Crystal & Space group & System & Theory & Remark & Result \\
\hline
BaIrPtS6 & P312 & - & PBEsol & - & density of states within about 0.4 eV of the Fermi level 0.776 states/eV per atom \\
L21 MnFe2Si & - & silver at the manganese position, sublattice concentration 1/8 & r2SCAN & doubtful & density of states within about 0.4 eV of the Fermi level 0.670 states/eV per atom; spin polarisation near the Fermi level 53.21 %; net spin moment of the cell 24 μB; largest spin moment on one atom 2.770 μB \\
YAu2Al4Si & No. 129 & platinum at the gold position (5-fold site), sublattice concentration 1/8 & r²SCAN-L & - & density of states within about 0.4 eV of the Fermi level 0.237 states/eV per atom \\
Cs4O5At & No. 79 & neutral interstitial oxygen, simulation box of 30 atoms & LDA & doubtful: the average over energy may be far from the value at the Fermi level itself, and can even change the other way & density of states within about 0.4 eV of the Fermi level 0.382 states/eV per atom \\
HfAu8 & No. 139 & - & LDA & - & density of states within about 0.4 eV of the Fermi level 0.477 states/eV per atom \\
NaBaTa2O6 & No. 65 & neutral antisite sodium on the tantalum sublattice, simulation box of 30 atoms & PBEsol & - & density of states within about 0.4 eV of the Fermi level 0.520 states/eV per atom \\
Sr3BiO6 & No. 148 & - & r2SCAN & - & density of states within about 0.4 eV of the Fermi level 1.109 states/eV per atom \\
ZrNb4VIr2 & No. 115 & - & AM05 & - & density of states within about 0.4 eV of the Fermi level 0.800 states/eV per atom \\